First-principles data

| Formula | Symmetry | Theory | Formation enthalpy [eV/atom] |
|---|---|---|---|
| InAg6Mg5 | No. 71 | DFT-HSE06 | -0.22 |